formula & symmetry & system & method & result \\
\hline
trigonal ZrNb2TaS8 & #156 & - & HSE06+D3(BJ) & calculated band gap 0.00 eV \\
cubic AlSb & - & +1.5% biaxial (110) strain at constant perpendicular cell length & DFT-PBEsol & energy relative to the unstrained structure 5.052 meV/atom; mean biaxial stress (tension positive) 1.823 GPa \\
tetragonal MgIn2GeN4 & #121 & - & AM05 & calculated band gap 0.89 eV \\
rhombohedral Hg4Cd3Se2Te5 & #160 & - & Stillinger-Weber (force field) & bulk modulus B0 45 GPa \\
orthorhombic RhAsTe & #31 & - & DFT (LDA) & DOS near EF (about ±0.2 eV) 0.129 states/eV per atom \\
tetragonal Mg2CdZnO4 & #115 & - & MACE-MPA-0 (machine-learned potential) & lowest optical-branch frequency at the BZ center (negative for an imaginary mode) 75.31 cm^-1 \\
NaLi2Se9 & Imm2 & - & PBEsol+D3(BJ) & DOS near EF (about ±0.4 eV) 0.298 states/eV per atom \\
MgCdZn2Te4 & R3m & - & MACE-MPA-0 (machine-learned potential) & bulk modulus B0 39 GPa \\